{"formula": "oxygen-doped wurtzite AlN (6.25% of the anion sites) with 2.08% compensating cation vacancies", "case": "+1% biaxially strained (0001) film, modeled with a cell of Al47N45O3", "xc": "PBEsol", "remark": "the same calculation in HSE06 missed its lab check", "computed energy band gap (counting any defect levels) [eV]": 3.08}
{"formula": "ZrO2 in the polar orthorhombic phase (space group Pca2_1, No. 29) with uncompensated V_O on 3.12% of O sites", "case": "homogeneous switching, Pca2_1 → Pbcm → Pca2_1 with O crossing the cation planes, stress-free Zr32O62 cell", "xc": "HSE06 on r2SCAN+rVV10 geometries", "computed energy band gap (at the transition state) [eV]": 2.47}
{"formula": "zinc blende Ga0.75Sc0.25N with In on 16.7% of the cation sites", "case": "stress-free, one quasi-random Ga28Sc12In8N48 cell", "xc": "LDA", "remark": "the same calculation in HSE06 missed its lab check", "computed energy band gap (counting any defect levels) [eV]": 2.00}
{"formula": "SrTiO3 in its perovskite form", "case": "(110) film clamped to the lattice of LaNiO3, space group Imm2", "xc": "DD-PBE0 on r2SCAN+rVV10 geometries", "remark": "not checked against measurements", "computed energy band gap [eV]": 3.41}
{"formula": "ZrO2 (polar orthorhombic Pca2₁) doped with Gd on 6.25% of the cation sublattice and charge-balanced by vacancies on 1.56% of O sites", "case": "(111) film under -2% biaxial strain, one quasirandom Zr30Gd2O63 supercell, lowest of the unconstrained polarization-reversal paths found, 32 f.u. reversed", "xc": "HSE06 on r2SCAN+rVV10 geometries", "remark": "the polar phase is strongly distorted; 4f levels left out", "computed energy band gap (at the transition state) [eV]": 5.31}
{"formula": "polar orthorhombic (Pca21) ZrO2 with Ce on 9.38% of the cation sites", "case": "stress-free, one quasi-random Zr29Ce3O64 cell, uniform polarization reversal with the polar and spacer layers swapping roles", "xc": "HSE06 on r2SCAN+rVV10 geometries", "computed energy band gap (at the transition state) [eV]": 4.03}
{"formula": "anatase TiO2 with 4 Ti replaced by Ce in a supercell of 8 formula units", "case": "one quasirandom arrangement, vanishing stress tensor, sp. gr. P21", "xc": "HSE06 on r2SCAN+rVV10 geometries", "remark": "not checked against measurements; the anatase cell is probably only metastable; the anatase cell is partly reconstructed", "computed energy band gap [eV]": 3.48}
{"formula": "Pca2₁ ZrO2", "case": "epitaxial constraint: polar phase (001), biaxial strain -3%, orientation chosen by lowest energy for this phase", "xc": "r2SCAN+rVV10", "remark": "not checked against measurements", "computed energy band gap [eV]": 4.31}
{"formula": "monoclinic (P21/c) ZrO2 with Al on 6.25% of the cation sites and Ta on 6.25% of the cation sites", "case": "clamped to the polar phase's (001) plane at +2% biaxial strain, in its own lowest orientation, one quasi-random Zr28Al2Ta2O64 cell", "xc": "HSE06 on r2SCAN+rVV10 geometries", "remark": "not checked against measurements", "computed energy band gap (counting any defect levels) [eV]": 5.19}
{"formula": "polar orthorhombic (Pca21) ZrO2 with Y on 12.5% of the cation sites and compensating vacancies on 3.12% of the O sites, with the dopants clustered on neighbouring sites", "case": "stress-free, Zr28Y4O62 cell", "xc": "HSE06", "remark": "not checked against measurements; the polar phase is strongly distorted", "computed energy band gap (counting any defect levels) [eV]": 5.42}
{"formula": "Al0.83Sc0.17N, layered hexagonal, buckling suppressed by constraint, Lu dopant on 8.33% of cation sites", "case": "fully relaxed Al36Sc8Lu4N48 supercell, one special quasi-random structure", "xc": "HSE06 on r2SCAN+rVV10 geometries", "remark": "this method missed its lab check", "computed energy band gap (counting any defect levels) [eV]": 3.07}
{"formula": "cubic rocksalt (B1) Al0.83Sc0.17N with 4.17% lanthanum substitution on the cation sublattice", "case": "fully relaxed Al38Sc8La2N48 supercell, one special quasi-random structure", "xc": "HSE06 on r2SCAN+rVV10 geometries", "remark": "this method missed its lab check", "computed energy band gap (counting any defect levels) [eV]": 2.86}